Simulation summary

With HSE06, we obtain for ScHfZn2 (Fm-3m) (remark: doubtful: it includes the strain energy of another functional's geometry) a formation energy of -0.26 eV per atom.
With PBEsol, we obtain for a vanadium-on-molybdenum substitution in TiMoSi (Pnma) (1/8 substitution) a density of states within about 0.4 eV of the Fermi level of 0.487 states/eV per atom.
Calculations on Ge2ZrF8 (C2/m) with HISS (remark: doubtful) yield a hole mass (harmonic mean over directions) of 1.672 m_e.
Calculations on a vanadium-on-chromium substitution (site 1 of 3) in TlCr5Se8 (P-1) (1/10 substitution) with r²SCAN yield a substitution energy of -0.23 eV.
Calculations on a film, in (110) orientation, of Fe4CoAl (approximately 8 Å thick, with Sn on the outermost Al sites) with AM05 yield a magnetic moment of 1.82 μB per atom.
With PBEsol, we obtain for the (11-20) surface of Sc4RhAu2Ag (R-3m) (4.7 Å film) a work function of 3.50 eV.
Calculations on a Re_In center (3-fold site) in In3Se4 (R-3m) (1/12 substitution) with LDA (remark: doubtful: the smearing may have much effect on the result) yield a net spin moment of the cell of 0.004 μB and a largest spin moment on one atom of 0.002 μB.
Calculations on D019 WIr3 with MACE-MPA-0 (machine-learned potential) yield a formation energy of -0.35 eV per atom.
Calculations on a Sn_Al center (site 2 of 4) in In2Al4As5Sb (P3m1) (1/16 substitution) with r²SCAN yield a lattice constant a of 4.186 Å, a lattice constant c of 20.65 Å, a mean distance from the doped site to its 4 nearest neighbours of 2.689 Å and a change in volume per atom of 1.501 %.
Calculations on a Rh_W center in WAl12 (Im-3) (1/4 substitution) with rev-vdW-DF2 (remark: doubtful) yield a density of states within about 0.4 eV of the Fermi level of 0.298 states/eV per atom.
With r²SCAN, we obtain for Al3PAsSb (P3m1) a lattice constant a of 4.081 Å and a lattice constant c of 20.07 Å.
Calculations on Ge2Mg2SeS2Te (Cm) with B3LYP yield a computed band gap of 1.63 eV.
With r²SCAN-L, we obtain for TaMo6 (R-3) a density of states within about 0.4 eV of the Fermi level of 0.555 states/eV per atom.
Calculations on Mg3CdSe4 (P-43m) with DD-r²SCANH yield a computed widest gap near the Fermi level of 3.769 eV and a computed gap between filled and empty levels of 3.769 eV.
With HSE06, we obtain for KAlS2 (C2/c) a computed widest gap near the Fermi level of 4.556 eV and a computed gap between filled and empty levels of 4.556 eV.
With optB86b-vdW, we obtain for Ti6Cu4In3Pb3 (Amm2) a computed band gap of 0.00 eV.